Simulation summary

With rVV10, we obtain for AlSiS₃ (P3̄1m, no. 162) a heat of formation of -0.9 eV atom⁻¹.

With DFT (PBEsol), we obtain for Ti₂MoSi (P4₂/mmc, no. 131) a heat of formation of -0.5 eV atom⁻¹.

With SevenNet-l3i5+D3(BJ) (machine-learned potential), we obtain for Ba₂HgO₂Br₂ (C2/m, no. 12) a heat of formation of -2.1 eV atom⁻¹.

With r2SCAN meta-GGA, we obtain for Pb₄S₇O (P1, no. 1) a heat of formation of -0.4 eV atom⁻¹.

With rev-vdW-DF2, we obtain for PtCl₃I (C2/m, no. 12) a heat of formation of -0.6 eV atom⁻¹.

Calculations on SrPdSb (P6̄m2, no. 187) with DFT-LDA yield a heat of formation of -0.9 eV atom⁻¹.

Calculations on Sn2GeSi5 (Cmm2) with DFT (PBEsol) yield a heat of formation of 0.1 eV atom⁻¹.

Calculations on Cs2TeI4 (I4/mmm) with SCAN+rVV10 yield a heat of formation of -1.3 eV atom⁻¹.